Computed values

In experiments on unstrained HgSe (F-43m), the band gap is 0.0 eV (zero-gap material). Within PBE+D3(BJ), wurtzite mercury(II) selenide (lattice fixed to that of CdSe) is found to have a computed band gap of 0.00 eV.
Within MS2, BaNiS2 [No. 129] (under uniaxial strain of -1% in the [110] direction) is found to have a computed band gap of 0.00 eV.